We ran transition-state theory on CCSD(T)//PBE0-D3(BJ) on the gas-phase reaction BH2(OMe) → BH + MeOH (remark: not checked against measurements; the saddle lies below the separated products) and found that its log10 of the high-pressure rate constant in s⁻¹ (200 °C) is -36.7, its log10 of the high-pressure rate constant in s⁻¹ (300 °C) is -27.8 and its log10 of the high-pressure rate constant in s⁻¹ (400 °C) is -21.5.

We ran ωB97M-V//r2SCAN+rVV10 on O2 adsorbed on Ge(100)-(2×1), with one Cl on each dimer atom (coverage 0.78 per nm², intact) (remark: not checked against measurements; distant slab atoms move, so it may depend on the cell's size; at best metastable, as a reacted form is lower in r2SCAN+rVV10; a bond of the surface opens) and found that its adsorption energy (negative if bound) is -0.45 eV.

We ran LC-ωPBE-D3(BJ)/SMD//B3LYP-D4 on the bond-cleaving attack of water, assisted by H₃PO₄, on the Si–O bond of the SiON cluster model Si(NHSiH₃)(OSiH₃)(OH)-OSiH₃ in the aqueous phase (3 added explicit waters, c(etchant) = 1 mol/L, along the associative path) (remark: this method missed its lab check) and found that its Gibbs energy of the reactant complex relative to the separated reactants (25 °C) is 31.8 kJ/mol, its Gibbs energy of the first transition state relative to the separated reactants (Si-O forms, 25 °C) is 60.8 kJ/mol, its Gibbs energy of the first intermediate relative to the separated reactants (adduct, 25 °C) is 45.3 kJ/mol, its Gibbs energy of the second transition state relative to the separated reactants (2 H transfers, 25 °C) is 45.4 kJ/mol, its Gibbs energy of the second intermediate relative to the separated reactants (adduct, 25 °C) is 31.2 kJ/mol and its Gibbs energy of the third transition state relative to the separated reactants (2 H transfers, 25 °C) is 71.2 kJ/mol.

When CHC on the Si-terminated C49-TiSi₂(021) surface (a < c < b) is calculated with rev-vdW-DF2, the net Bader charge on the adsorbate is -1.93 e, the work function change on adsorption (one adsorbate per 1.36 nm²) is -0.11 eV and the highest harmonic wavenumber of the adsorbate is 3002 cm-1.

When one Fe atom on suspended single-layer 1H-TaS₂ with one O substituting for S on the upper side (adsorption geometry, approach from the underside) is calculated with rev-vdW-DF2 (remark: the same calculation in r2SCAN+rVV10 missed its lab check), the height above the sheet's mid-plane is -2.01 Å.

We ran a mean-field microkinetic model on optB88-vdW//rev-vdW-DF2 (worse than guessing on published processes) on thermal ALD growth of RuSi by successive exposure of Ru/Si-terminated CsCl-type RuSi(110) to Ru(CO)₅, SiH₄ and finally H₂ (doses: 10 Pa for 2 s then 100 Pa for 10 s then 100 Pa for 10 s, with 5 s purges) (remark: this model missed its lab check; growth from the precursor alone may be false; the model has no sink for the precursor's carbon, so any that stays limits growth; unlimited, CVD-like growth from an endless supply of gas, off the film's composition) and found that its net Ru growth per cycle (300 °C) is 31000 atoms/nm² and its net Si growth per cycle (300 °C) is 47000 atoms/nm².

We ran PBE0-D3(BJ)//ωB97X-D3(BJ) on Mo(CO)₅ + CH₃OH → MoH(CH₃O)(CO)₅ (gas phase, oxidative addition) (remark: the same calculation in ωB97M-V missed its lab check on transition metals' reaction enthalpies) and found that its reaction enthalpy at 298 K is 29.4 kJ/mol.

When Oᵢ diffusion in Ni₃Si (Pm3̄m) (at 1 bar O₂, assuming a dilute solution and no compound formation) is calculated with PBEsol + harmonic transition-state theory on rescaled r2SCAN geometries and vibrations (remark: not checked against measurements), the log10 of the permeability in atoms/(m s) (100 °C) is -5.9, the log10 of the permeability in atoms/(m s) (400 °C) is 4.7 and the log10 of the permeability in atoms/(m s) (800 °C) is 9.8.

We ran r2SCAN on the Zr_Al–C_Al complex in α-Al₂O₃ (R3̄c) (charge +2, C3 symmetry, local vibrational mode: the highest of 2, 2-fold degenerate) (remark: its lab check passed, but had no case like this) and found that its harmonic wavenumber is 1403 cm-1, its harmonic wavenumber (from the fewer displacements used to compare functionals) is 1405 cm-1 and its harmonic wavenumber (¹³C in place of ¹²C at the defect's C) is 1362 cm-1.

We ran PBEsol on polar orthorhombic (Pca21) ZrO2 with Se on 1.56% of the anion sites (mechanically free, Zr₃₂O₆₃Se cell, monodomain, long axis as 1, polarization as 3, sign of P taken from the fluorite reference) (remark: not checked against measurements) and found that its elastic constant C44 is 76 GPa, its elastic constant C55 is 82 GPa and its elastic constant C66 is 115 GPa.

When the point defect P_Ca in fluorite CaF₂ is calculated with r2SCAN, the unpaired electrons (charge +3) is 0.0, the unpaired electrons (charge +1) is 0.0, the unpaired electrons (charge 0) is 1, the unpaired electrons (charge -1) is 0.0, the unpaired electrons (charge -2) is 1 and the unpaired electrons (charge -3) is 0.0.

We ran PBEsol on the band of the Si-N stretch of NH2 bonded to Si (mixed with the motion of the slab's own bonds; one mode per cell) at the reacting site after the step N-H* + SiMe2(NMe2)2 → N-SiMe(NMe2)2* + CH4 on β-Si₃N₄(0001) with NH₂ and NH coverages of 6.0 and 6.0 nm⁻² (cell area 1.5 nm²) (remark: such values missed their lab check in r2SCAN+rVV10; the product may have lower forms) and found that its harmonic wavenumber is 836 cm-1.

We ran CCSD(T)//ωB97X-D3(BJ) on the gas-phase dissociative electron attachment e⁻ + TiCpMe2 → TiCpMe + CH3⁻ (remark: not checked against measurements) and found that its thermochemical threshold energy at 0 K is 2.54 eV.

We ran RPBE//rev-vdW-DF2 on SiH2Cl adsorbed on Si-terminated CoSi2(111) precovered with 4.0 (Cp) per nm² (surface cell area 1.49 nm²) (remark: the same calculation in rev-vdW-DF2 missed its lab check on clean surfaces; the surface itself rearranges; the clean surface's cell may differ in width) and found that its change in adsorption energy from the clean surface (positive if weaker) is 1.46 eV.

We ran harmonic transition-state theory on optB88-vdW//rev-vdW-DF2 on the reaction CH3N(CH)CH3* + O* → CH3N(C)CH3* + OH* on Ru(0001) (remark: the same calculation in rev-vdW-DF2 missed its lab check on barriers) and found that its log10 of the forward rate constant in s⁻¹ (200 °C, per site at unit coverages) is 0.7, its log10 of the forward rate constant in s⁻¹ (300 °C, per site at unit coverages) is 3.0, its log10 of the forward rate constant in s⁻¹ (400 °C, per site at unit coverages) is 4.6 and its log10 of the backward rate constant in s⁻¹ (300 °C, per site at unit coverages) is 3.0.

We ran r2SCAN+rVV10 on brookite TiO2 with 1 Al for Ti and 1 V for Ti in 8 formula units (lowest arrangement found, stress-free, space group P1) (remark: not checked against measurements; the brookite cell's phonons weren't tested) and found that its shortest lattice constant is 5.083 Å, its middle lattice constant is 5.397 Å, its longest lattice constant is 9.071 Å, its volume per formula unit is 31.10 Å³ and its largest displacement from an ideal site is 0.20 Å.

When Ni in place of one Ti atom 1.3 Å below the Al-terminated γ-TiAl(110) surface (indices of the four-atom cell) is calculated with rev-vdW-DF2, the height of Ni above the clean surface's top atoms is -1.28 Å, the displacement of Ni from the lattice site is 0.04 Å, the distance from Ni to the nearest Al is 2.61 Å, the distance from Ni to the nearest Ti is 2.77 Å, the Bader charge of Ni is -1.22 e and the largest displacement of a host atom is 0.18 Å.

When HfO₂ in the orthorhombic Pbcn structure with 6.25% Sm on the cation sublattice and 1.56% charge-compensating vacancies on the O sublattice (relaxed lattice parameters and positions (zero stress), one Hf₃₀Sm₂O₆₃ SQS, no configurational averaging) is calculated with r2SCAN+rVV10 (remark: not checked against measurements), the shortest edge of the pseudocubic cell is 4.993 Å, the middle edge of the pseudocubic cell is 5.193 Å and the longest edge of the pseudocubic cell is 5.615 Å.

We ran LAK on r2SCAN geometries on an O atom (neighbours Ga at 1.84 Å (which has 4 O), Ga at 2.00 Å (4 O), In at 2.21 Å (5 O); 2.5 Å from the defect) at an O vacancy (charge +1; the missing O was bonded to 1 In and 2 Ga; nearest metals Ga at 1.5 Å, Ga at 1.7 Å, In at 2.4 Å, In at 3.4 Å and In at 3.7 Å) in amorphous InGaZnO₄ quenched at 270 K/ps (remark: a learned potential made the glass; this form is never the stable one in HSE06) and found that its net s spin on the atom (in its PAW sphere) is 0.015 electrons and its net p spin on the atom (in its PAW sphere) is 0.085 electrons.

We ran r2SCAN on an O atom (bonded to 3 In and 1 Ga; 3.35 Å from the defect) at an O vacancy (charge +2; the missing O was bonded to 3 In and 1 Ga; nearest metals In at 2.1 Å, Ga at 2.1 Å, In at 2.4 Å, In at 2.7 Å and Ga at 3.1 Å) in amorphous In-Ga oxide (In:Ga = 2:1) (remark: such values missed their lab check; a learned potential made the glass) and found that its quadrupole coupling C_Q of ¹⁷O is -2.93 MHz and its field-gradient asymmetry η is 0.79.

When the gas-phase protolysis MoCp(CO)2(NO) + HI → MoI(CO)2(NO) + CpH is calculated with PBE0-D3(BJ)//ωB97X-D3(BJ) (remark: the same calculation in ωB97M-V missed its lab check on activation energies; the saddle lies below the separated products), the activation enthalpy at 298 K (from separated reactants, singlet path) is 79.1 kJ/mol.

We ran ωB97M-V//ωB97X-D3(BJ) on the Br⁻ + Ru(CO)₃ dissociation channel of isolated RuBr(CO)₃⁻ (remark: not checked against measurements; unsure, as CCSD(T) disagrees) and found that its dissociation energy at 0 K is 2.47 eV.

When H on O's site in a stack of amorphous HfO2 between TiN(001) electrodes with 5.2 more O per nm² (9.5 Å from the electrode's outer plane at interface 1, in the amorphous HfO2, at a site bonded to 4 Hf, 8.6×10¹³ per cm²) is calculated with HSE06 (remark: one site in one model; includes a wider rearrangement of the stack; not checked against measurements), the formation energy at the electrode's Fermi level (against H2 molecules and O2 molecules) is 4.11 eV.

We ran HISS on the point defect Be_Ga in hexagonal GaN (spin-polarized, total moment 1 μB at charge state 0 and 0 μB at charge state -1) (remark: this level is far from its measurements; from an extrapolated curve; such barriers missed their lab check, and real ones can be far lower) and found that its Marcus capture barrier (electron capture at charge 0) is 0.71 eV, its classical capture barrier from the configuration-coordinate curves (hole capture at charge -1) is 0.04 eV and its Marcus capture barrier (hole capture at charge -1) is 0.03 eV.